Computed values

* monoclinic La4Ir2Zn [Cm]: DFT-r2SCAN average partial charge on lanthanum by Bader partitioning 1.22 e, average partial charge on iridium by Bader partitioning -1.91 e, average partial charge on zinc by Bader partitioning -1.05 e
* triclinic K2CaCr2O8·2H2O [P-1]: DFT-r2SCAN nearest-neighbour O–H distance 0.98 angstrom, nearest-neighbour Cr–O distance 1.61 angstrom, nearest-neighbour Ca–O distance 2.32 angstrom, nearest-neighbour K–O distance 2.76 angstrom
* rhombohedral CoCr2TiO6 [R3]: r2SCAN+U μ0M 0.35 T
* tetragonal CaCoP [P4/nmm]: r2SCAN+rVV10 m(Co) 0.56 μ_B
* Ca2Au3In4Si2 [Cmmm]: DFT-r2SCAN unscreened Drude plasma energy 5.39 eV, minimum unscreened ħω_p over polarizations 4.10 eV, first (lowest) plasmon energy 11.31 eV, plasmonic quality factor −ε1/ε2 at 633 nm 0.21, absorptance averaged over the solar spectrum in the opaque limit 35 %, VLT (10 nm film) 25 %
* hexagonal SrPd4Al6 [P-6m2]: DFT-r2SCAN K0 115 GPa
* LaCm3O4Br4 [Amm2]: r2SCAN+rVV10 Cm-site μ_spin magnitude (incl. SO coupling) 6.17 μ_B
* CuMgO2 [Cmmm]: r2SCAN+U g(EF) 0.23 per eV per atom
* rhombohedral Sr3Pd2Pt7 [R-3m]: DFT-r2SCAN plasma frequency ωp 3.40 eV, square root of the mean-square Fermi velocity 4.09 ×10⁵ m/s, resistivity–mean free path product (ρλ) 19.2 ×10⁻¹⁶ Ω m², smallest principal plasma frequency 1.72 eV, maximum plasma frequency 3.99 eV, ρλ product along the best axis 14.3 ×10⁻¹⁶ Ω m²
* tetragonal LaPdAl2Ge [I4mm]: DFT-r2SCAN La 5d projected DOS at the Fermi level (states/eV per La atom) 0.42, La 4f projected DOS at the Fermi level (states/eV per La atom) 0.056, Pd 4d projected DOS at the Fermi level (states/eV per Pd atom) 0.10, Al 3p projected DOS at the Fermi level (states/eV per Al atom) 0.21, Ge 4s projected DOS at the Fermi level (states/eV per Ge atom) 0.010, Ge 4p projected DOS at the Fermi level (states/eV per Ge atom) 0.14
* orthorhombic GeTeSe [Immm]: r2SCAN+rVV10 tellurium 5p band centre (filled states only, Fermi level at zero) -3.19 eV, Se 4p PDOS per atom integrated over occupied states 4.4, selenium 4p band centre (filled states only, Fermi level at zero) -3.62 eV
* CaGaGe3 [P21/m]: DFT-r2SCAN spectral reflectance R(λ) at 450 nm 49 %, spectral reflectance R(λ) at 550 nm 47 %, spectral reflectance R(λ) at 633 nm 46 %, spectral reflectance R(λ) at 650 nm 46 %
* tetragonal AgAuZn5 [P4/mmm]: DFT-r2SCAN product of resistivity and electron mean free path along the least favourable axis 9.56 ×10⁻¹⁶ Ω m²
* trigonal LaScNi2P2 [P-3m1]: DFT-r2SCAN principal component of the electric field gradient at the phosphorus site -0.54 ×10²¹ V/m², asymmetry parameter of the electric field gradient at P 0.00
* rhombohedral Ag6Ga3Al2 [R-3m]: DFT-r2SCAN Al 3p PDOS per atom integrated over occupied states 2.4, aluminum 3p band centre (filled states only, Fermi level at zero) -4.03 eV
* tetragonal YPd2Au [P4/mmm]: DFT-r2SCAN real part of the dielectric function at 633 nm 1.0, imaginary part of the dielectric function at 633 nm 23